With r²SCAN, we obtain for an O atom (bonded to 2 Ga and 2 Zn; 2.83 Å from the defect) at an O vacancy (charge 0; the missing O was bonded to 1 In and 2 Ga; nearest metals Ga at 1.6 Å, Ga at 1.8 Å, In at 2.3 Å, Zn at 2.9 Å and Zn at 3.0 Å) in amorphous InGaZnO4 (remark: such values missed their lab check; a learned potential made the glass) a ¹⁷O quadrupole coupling constant (C_Q) of -3.32 MHz and an EFG asymmetry parameter η of 0.87.